DFT results

Formula & Symmetry & experimental value & Method & Result \\
\hline
perovskite KNiF3 & Pm-3m & density = 3.986 g/cm³ (cubic perovskite, 298 K, X-ray density) & r2SCAN+rVV10 & density 4.09 g/cm³; energy above competing phases -27 meV/atom; cohesive energy 4.38 eV/atom \\
intermetallic Na2HgIn & F-43m, #216 & - & r²SCAN & density 6.31 g/cm³; energy above competing phases 18 meV/atom; cohesive energy 1.50 eV/atom; states at Fermi level 0.33 per eV per atom \\
lithium magnesium tantalum oxide (Li3MgTaO5) & P-1, #2 & - & r²SCAN & density 5.48 g/cm³ \\
W3MoB2 & Fmm2 & - & r²SCAN & density 15.14 g/cm³; energy above competing phases 23 meV/atom; cohesive energy 7.27 eV/atom; states at Fermi level 0.57 per eV per atom \\
intermetallic Zr4Ti2Zn9Al3 & R-3m, #166 & - & PBE & density 6.33 g/cm³; energy above competing phases 16 meV/atom; cohesive energy 3.42 eV/atom; states at Fermi level 0.75 per eV per atom \\
intermetallic LaCd2 & P6/mmm, #191 & - & r²SCAN & density 7.53 g/cm³; energy above competing phases -41 meV/atom; cohesive energy 2.44 eV/atom; states at Fermi level 0.69 per eV per atom \\
inverse spinel magnesium gallate & Imma, #74 & MgGa2O4 (spinel, Fd-3m): density = 5.298 g/cm³ (X-ray density) & r²SCAN & density 5.35 g/cm³; cohesive energy 5.07 eV/atom \\
CaMn2Ni3 & P6/mmm & - & r²SCAN & density 5.97 g/cm³; cohesive energy 3.89 eV/atom; states at Fermi level 0.289 per eV per atom \\
Th2S3-type Ti2O3 & Pnma & Ti2O3 (R-3c): density = 4.486 g/cm³ (298 K), cohesive energy = 6.641 eV per atom (heats of formation) & PBE & density 5.20 g/cm³; energy above competing phases 25 meV/atom; cohesive energy 6.85 eV/atom \\
chromium fluoride (Cr3F7) & Cmmm, #65 & - & r2SCAN+U & density 3.48 g/cm³; energy above competing phases 55 meV/atom \\
intermetallic CaAgPb & P-6m2, #187 & - & r²SCAN & density 7.64 g/cm³; energy above competing phases -33 meV/atom; cohesive energy 3.06 eV/atom; states at Fermi level 0.25 per eV per atom \\
RuPdP & F-43m & - & r²SCAN & density 9.23 g/cm³; energy above competing phases -10 meV/atom; cohesive energy 5.12 eV/atom; states at Fermi level 0.37 per eV per atom \\
NaIrSbO6 & P2/c, #13 & - & r²SCAN & density 6.00 g/cm³; cohesive energy 4.32 eV/atom \\
ScPtC & P42/mmc & - & r²SCAN & density 9.26 g/cm³; energy above competing phases 340 meV/atom; cohesive energy 6.31 eV/atom; states at Fermi level 0.45 per eV per atom \\
manganese iron antimonide (Mn2FeSb2) & P3m1, #156 & - & r²SCAN & density 7.38 g/cm³; cohesive energy 3.28 eV/atom; states at Fermi level 0.535 per eV per atom \\
intermetallic Zr2FeAl3 & R-3m, #166 & - & r²SCAN & density 5.20 g/cm³; energy above competing phases 6 meV/atom; cohesive energy 4.97 eV/atom; states at Fermi level 0.74 per eV per atom \\
cobalt chromate & Cmcm, #63 & CoCrO4 (phase not stated): density = 4 g/cm³ (298 K) & r²SCAN & density 4.17 g/cm³; energy above competing phases 18 meV/atom; cohesive energy 4.91 eV/atom \\
CsAg2AuTe2 & P1 & - & rev-vdW-DF2 & density 7.06 g/cm³ \\
intermetallic V2Rh3Ir3 & R-3m, #166 & - & r²SCAN & density 15.03 g/cm³; energy above competing phases 5 meV/atom; cohesive energy 6.36 eV/atom; states at Fermi level 0.49 per eV per atom \\
potassium molybdenum telluride (KMo3Te3) & P6_3/m, #176 & - & r2SCAN+rVV10 & density 6.38 g/cm³; energy above competing phases -78 meV/atom; cohesive energy 4.35 eV/atom \\
barium strontium tungsten oxide (BaSr2WO6) & I-4, #82 & - & r²SCAN & density 6.44 g/cm³; energy above competing phases 26 meV/atom; cohesive energy 6.03 eV/atom \\
potassium terbium selenide (KTbSe4) & P4/nbm, #125 & - & PBE & density 5.14 g/cm³; energy above competing phases 11 meV/atom \\
beryllium fluoride & I-4, #82 & BeF2 (amorphous, glass): density = 1.99 g/cm³; BeF2 (phase not stated): cohesive energy = 5.187 eV per atom & PBE & density 1.30 g/cm³; energy above competing phases 41 meV/atom; cohesive energy 5.23 eV/atom \\
cesium manganese arsenide (CsMnAs) & P4/nmm, #129 & - & r²SCAN & density 4.94 g/cm³; energy above competing phases -137 meV/atom; cohesive energy 2.92 eV/atom \\